Simulation summary

cubic barium zirconium oxide in Pm-3m, +1% uniaxial strain along [111] by GGA-PBE → strain energy E_s 0.926 meV atom⁻¹, uniaxial normal stress (compression negative) 2.114 GPa
Sb2Se3, sheet, +1% biaxial strain in its plane by PET-MAD-S 1.6 (machine-learned potential) → strain energy E_s 0.766 meV atom⁻¹, mean normal membrane stress (tension positive) 0.304 N/m
ordered Ge0.5Si2.5C in Pmm2, +0.5% biaxial strain in the (001) plane by PET-OMAD-S (machine-learned potential) → strain energy E_s 0.430 meV atom⁻¹, mean in-plane stress σ_∥ (positive = tensile) 0.903 GPa
ordered Mg0.75Zn0.25O in Pm-3m, -1% biaxial strain in the (001) plane by PET-OMat-S (machine-learned potential) → strain energy E_s 1.730 meV atom⁻¹, mean in-plane stress σ_∥ (positive = tensile) -2.913 GPa
NiCoAl in F-43m, -1.5% biaxial strain in the (001) plane by EAM (force field) → strain energy E_s 2.800 meV atom⁻¹, mean in-plane stress σ_∥ (positive = tensile) -2.108 GPa
GeSb2STe3, ultrathin sheet, +0.8% uniaxial strain along a shortest lattice vector by MACE-MPA-0 (machine-learned potential) → strain energy E_s 0.285 meV atom⁻¹, σ_2D (uniaxial, tensile positive) 0.512 N/m
ordered InP0.6As0.4 in Cm, -1.5% uniaxial strain along [001] by GFN1-xTB (tight binding) → strain energy E_s 1.321 meV atom⁻¹, uniaxial normal stress (compression negative) -1.043 GPa
Te2GeO6 in P21/c, +3% uniaxial strain along [001] by GGA-PBEsol → strain energy E_s 1.208 meV atom⁻¹, uniaxial normal stress (compression negative) 1.015 GPa
rock-salt lanthanum mononitride, +2.4% uniaxial strain along [001], other dimensions held by r²SCAN+rVV10 → strain energy E_s 6.931 meV atom⁻¹, uniaxial normal stress (compression negative) 4.865 GPa
silicon(IV) oxide in Cc, -1.2% uniaxial strain along [010] by PET-OMat-S (machine-learned potential) → strain energy E_s 0.402 meV atom⁻¹, uniaxial normal stress (compression negative) -0.690 GPa
ordered Hf0.2Zr0.8O2 in I4/m, +1% biaxial strain in the (100) plane by GGA-PBE → strain energy E_s 3.178 meV atom⁻¹, mean in-plane stress σ_∥ (positive = tensile) 4.519 GPa
β-plumbous fluoride, -1.2% biaxial strain in the (001) plane by PET-OMAD-S (machine-learned potential) → strain energy E_s 1.372 meV atom⁻¹, mean in-plane stress σ_∥ (positive = tensile) -1.108 GPa
MnP-type PdSi in Pnma, +4.5% biaxial strain in the (010) plane, other dimensions held by PET-OMat-S (machine-learned potential) → strain energy E_s 53.93 meV atom⁻¹, mean in-plane stress σ_∥ (positive = tensile) 11.46 GPa
Ga6AlAs7 in R3m, +1.5% uniaxial strain along [1-100] by PET-OMAD-S (machine-learned potential) → strain energy E_s 1.583 meV atom⁻¹, uniaxial normal stress (compression negative) 1.484 GPa
ScGaAlInO6 in R3, -0.75% uniaxial strain along [0001] by SevenNet-0+D3(BJ) (machine-learned potential) → strain energy E_s 0.359 meV atom⁻¹, uniaxial normal stress (compression negative) -1.464 GPa
Te3MoO12 in R-3, +0.5% biaxial strain in the (0001) plane by PET-OMat-S (machine-learned potential) → strain energy E_s 0.403 meV atom⁻¹, mean in-plane stress σ_∥ (positive = tensile) 0.979 GPa
Li4TaBiV2O12 in R3, +2.4% biaxial strain in the (0001) plane, other dimensions held by optB88-vdW (remark: doubtful: it includes the strain energy of another functional's geometry) → strain energy E_s -0.315 meV atom⁻¹
Ta3WC4 in R-3m, +2% uniaxial strain along [0001] by PET-MAD-S 1.6 (machine-learned potential) → strain energy E_s 3.405 meV atom⁻¹, uniaxial normal stress (compression negative) 5.110 GPa
vacancy-ordered double perovskite cesium chlorostannate, +2.4% biaxial strain in the (001) plane by GGA-PBEsol → strain energy E_s 1.779 meV atom⁻¹, mean in-plane stress σ_∥ (positive = tensile) 0.362 GPa
Ni3Fe in Pmmn, +4.5% shear strain between [100] and [001] by MACE-MPA-0 (machine-learned potential) → strain energy E_s 5.281 meV atom⁻¹, τ 3.330 GPa
molybdenum(IV) telluride, ultrathin sheet, -0.5% biaxial strain in its plane by Stillinger-Weber (force field) → strain energy E_s 0.619 meV atom⁻¹, mean normal membrane stress (tension positive) -0.543 N/m
ordered Cd0.25Zn0.25Hg0.5Te in P-42m, +2% uniaxial strain along [001] by Stillinger-Weber (force field) → strain energy E_s 1.464 meV atom⁻¹, uniaxial normal stress (compression negative) 0.733 GPa
ordered Ga0.75Al0.25N in Pm, -0.75% biaxial strain in the (001) plane by PET-OMAD-S (machine-learned potential) → strain energy E_s 1.477 meV atom⁻¹, mean in-plane stress σ_∥ (positive = tensile) -2.844 GPa
ordered Li3OCl0.5Br0.5 in P4/mmm, +2% biaxial strain in the (001) plane by MACE-MPA-0 (machine-learned potential) → strain energy E_s 3.206 meV atom⁻¹, mean in-plane stress σ_∥ (positive = tensile) 1.987 GPa
ordered ZnS0.6Te0.4 in R3m, -1% uniaxial strain along [11-20] by LDA → strain energy E_s 0.604 meV atom⁻¹, uniaxial normal stress (compression negative) -0.884 GPa
Sn3S4Se2 in P3m1, +1.2% biaxial strain in the (0001) plane by PBE+D3(BJ) → strain energy E_s 2.568 meV atom⁻¹, mean in-plane stress σ_∥ (positive = tensile) 1.541 GPa
orthorhombic YBa2Cu3O7, +2% uniaxial strain along [100] by GGA-PBEsol → strain energy E_s 1.976 meV atom⁻¹, uniaxial normal stress (compression negative) 2.783 GPa
β-TaNO in P21/c, +3% uniaxial strain along [100], other dimensions held by GGA-PBE → strain energy E_s 12.23 meV atom⁻¹, uniaxial normal stress (compression negative) 12.00 GPa
Bi8Te9 in R-3m, -1% biaxial strain in the (0001) plane by PET-OMAD-S+D3(BJ) (machine-learned potential) → strain energy E_s 0.717 meV atom⁻¹, mean in-plane stress σ_∥ (positive = tensile) -0.401 GPa
ordered Cd0.5Zn0.5Cl2, ultrathin sheet, +3.6% biaxial strain in its plane by MACE-MPA-0 (machine-learned potential) → strain energy E_s 13.48 meV atom⁻¹, mean normal membrane stress (tension positive) 1.335 N/m
IrCo3Si4 in R3, +1.5% shear strain between [0001] and [1-100] by MACE-MPA-0 (machine-learned potential) → strain energy E_s 0.943 meV atom⁻¹, τ 1.761 GPa
NaTlSb2Se4 in C2/m, -1% uniaxial strain along [001] by GGA-PBE → strain energy E_s 0.384 meV atom⁻¹, uniaxial normal stress (compression negative) -0.436 GPa